Simulation summary

Compound & Symmetry & Functional & Remark & E$_{form}$ [eV/atom] \\
\hline
hexagonal HfMoC$_2$ & P6$_3$/mmc & HSE06 & - & -0.65 \\
LaMoN3 & P21/m & HSE06 & - & -0.91 \\
orthorhombic K$_4$Ga$_3$BC$_4$ & Imm2 & SevenNet-l3i5 (machine-learned potential) & doubtful: it relaxed to a cell whose proportions differ from the given one's by over 8% & 0.47 \\
TaNi6In & P4/mmm & PBEsol & - & -0.28 \\
rhombohedral Hf$_2$Cu$_3$Ga & R$\bar{3}$m & LDA & doubtful: it includes the strain energy of another functional's geometry & -0.21 \\
CdAlAsS & R3m & PBEsol & - & -0.58 \\
Hf3NbCN3 & Amm2 & PBEsol & - & -1.54 \\
rhombohedral Li$_2$ZrCl$_6$ & R$\bar{3}$ & rev-vdW-DF2 & - & -2.04 \\